Simulation summary

| Compound | Symmetry | Case | Functional | Remark | Result |
|---|---|---|---|---|---|
| Cu₂HgSnS₂Te₂ | Fmm2, orthorhombic | - | DFT-LDA | - | DOS near E_F (about ±0.4 eV) 0.214 states/eV per atom |
| TaV₄ | I4/m, tetragonal | - | HSE06 hybrid DFT | - | DOS near E_F (about ±0.4 eV) 1.137 states/eV per atom; highest Γ-point phonon frequency of the simulation cell 252.8 cm-1 |
| FeCoNi₂ | P4/mmm, tetragonal | - | vdW-DF-cx | - | DOS near E_F (about ±0.4 eV) 0.864 states/eV per atom; spin polarisation of the electronic states near the Fermi level -44.83 %; largest on-site spin moment 2.681 Bohr magnetons |
| Ta₂Mo₂S₇Se | P3m1, trigonal | - | optB86b-vdW | - | DOS near E_F (about ±0.4 eV) 0.494 states/eV per atom |
| SnGe₂ | C2/m, monoclinic | - | SOGGA | - | DOS near E_F (about ±0.4 eV) 0.114 states/eV per atom |
| LaPdHgGa₂ | F222, orthorhombic | - | HISS+SOC | - | DOS near E_F (about ±0.4 eV) 0.450 states/eV per atom |
| 1T-titanium disulfide | P-3m1, trigonal | - | DFT-LDA | - | DOS near E_F (about ±0.4 eV) 0.273 states/eV per atom; highest Γ-point phonon frequency of the simulation cell 394.4 cm-1 |
| YPbGe | Pm, monoclinic | - | rev-vdW-DF2 | doubtful | DOS near E_F (about ±0.4 eV) 0.509 states/eV per atom |
| Ca4Ru3IrGa2Si2 | Fmm2 | - | r2SCAN+rVV10 | - | DOS near E_F (about ±0.4 eV) 0.472 states/eV per atom |
| SrAg₃AlGa | P6₃/mmc, hexagonal | - | r2SCAN meta-GGA | doubtful | DOS near E_F (about ±0.4 eV) 0.409 states/eV per atom |
| MnFe₂Al₂In | I4/mmm, tetragonal | - | GGA-PBEsol | - | DOS near E_F (about ±0.4 eV) 1.009 states/eV per atom; spin polarisation of the electronic states near the Fermi level -53.20 %; arithmetic mean of the Voigt and Reuss shear moduli 57.39 GPa; Hill Young's modulus E_H 150.1 GPa; highest Γ-point phonon frequency of the simulation cell 376.3 cm-1; largest on-site spin moment 2.694 Bohr magnetons |
| Nb4MoSi | Cmmm | - | GGA-PBEsol | - | DOS near E_F (about ±0.4 eV) 0.803 states/eV per atom; arithmetic mean of the Voigt and Reuss shear moduli 50.93 GPa; Hill Young's modulus E_H 140.7 GPa; highest Γ-point phonon frequency of the simulation cell 312.1 cm-1; mixing energy relative to Nb₅Si and Mo₅Si in the Cmmm structure -6.569 meV per atom; VRH Poisson's ratio 0.382 |
| LuPdP | Amm2, orthorhombic | - | r2SCAN+SOC | - | DOS near E_F (about ±0.4 eV) 0.332 states/eV per atom |
| V₁₀InGa | C2/m, monoclinic | -1% biaxial strain in the (100) plane | HSE06 hybrid DFT | - | DOS near E_F (about ±0.4 eV) 0.539 states/eV per atom; strain energy 2.960 meV per atom; mean biaxial stress (tension positive) -3.538 GPa |
| ZrZn5 | P2/m | - | r2SCAN meta-GGA | - | DOS near E_F (about ±0.4 eV) 0.363 states/eV per atom; highest Γ-point phonon frequency of the simulation cell 231.3 cm-1 |
| Mg₂LaScMn₄Al₂ | C222, orthorhombic | - | GGA-PBEsol | - | DOS near E_F (about ±0.4 eV) 0.956 states/eV per atom; spin polarisation of the electronic states near the Fermi level 6.42 %; arithmetic mean of the Voigt and Reuss shear moduli 34.91 GPa; Hill Young's modulus E_H 91.90 GPa; highest Γ-point phonon frequency of the simulation cell 359.7 cm-1; largest on-site spin moment 1.095 Bohr magnetons |
| Mn₄Co₄BiSb₃ | P-43m, cubic | on the lattice of Mn4Rh4BiSb3 | TM | doubtful | DOS near E_F (about ±0.4 eV) 0.744 states/eV per atom; spin polarisation of the electronic states near the Fermi level 48.86 %; largest on-site spin moment 3.715 Bohr magnetons |
| MnNi5 | P2/m | - | optB88-vdW | - | DOS near E_F (about ±0.4 eV) 1.321 states/eV per atom; spin polarisation of the electronic states near the Fermi level -15.13 %; largest on-site spin moment 3.169 Bohr magnetons |
| SrCu₂O₃ | Cmmm, orthorhombic | - | r2SCAN meta-GGA | - | DOS near E_F (about ±0.4 eV) 0.298 states/eV per atom |
| HfZr₃Nb₂N₆ | P-6m2, hexagonal | - | optB88-vdW | - | DOS near E_F (about ±0.4 eV) 0.358 states/eV per atom |
| MnNi₂CuN | P4/mmm, tetragonal | - | HSE06 hybrid DFT | not the ground state | DOS near E_F (about ±0.4 eV) 0.160 states/eV per atom; spin polarisation of the electronic states near the Fermi level -31.65 %; largest on-site spin moment 3.672 Bohr magnetons |
| Ga₅AlPSb₅ | P3m1, trigonal | on the lattice of Ga5AlPAs5 | r2SCAN+SOC | - | DOS near E_F (about ±0.4 eV) 0.051 states/eV per atom |
| LaTi2Pd2 | Fmmm | - | HSE06 hybrid DFT | - | DOS near E_F (about ±0.4 eV) 0.697 states/eV per atom |
| Ba6AlGaO10 | I-42m | - | GGA-PBEsol | - | DOS near E_F (about ±0.4 eV) 0.894 states/eV per atom; arithmetic mean of the Voigt and Reuss shear moduli 35.94 GPa; Hill Young's modulus E_H 93.32 GPa; highest Γ-point phonon frequency of the simulation cell 722.0 cm-1; mixing energy relative to Ba₃AlO₅ and Ba₃GaO₅ in the I4/mcm structure 0.476 meV per atom; VRH Poisson's ratio 0.298 |